crystal  symmetry  method  result
CaNi2RuGa4  R-3m  r2SCAN  electric field gradient V_zz at Ca 0.33 ×10²¹ V/m²; η of the EFG at Ca 0.00; magnitude of the Ca quadrupole coupling constant 0.325 MHz; frequency of the uppermost Ca NQR line 0.070 MHz; electric field gradient V_zz at Ni -0.21 ×10²¹ V/m²; η of the EFG at Ni 0.00
CsAg3S2  C2/m  r2SCAN  electric field gradient V_zz at Cs -6.31 ×10²¹ V/m²; η of the EFG at Cs 0.09; magnitude of the Cs quadrupole coupling constant 0.523 MHz; frequency of the uppermost Cs NQR line 0.112 MHz
NaCaAlF6·H2O  P21/c  r2SCAN  electric field gradient V_zz at Na 0.83 ×10²¹ V/m²; η of the EFG at Na 0.57; magnitude of the Na quadrupole coupling constant 2.08 MHz; frequency of the uppermost Na NQR line 1.10 MHz; electric field gradient V_zz at Ca 0.64 ×10²¹ V/m²; η of the EFG at Ca 0.90
rhombohedral Pt2SeTe2  No. 166  r²SCAN+rVV10  electric field gradient V_zz at Se -2.27 ×10²¹ V/m²; η of the EFG at Se 0.00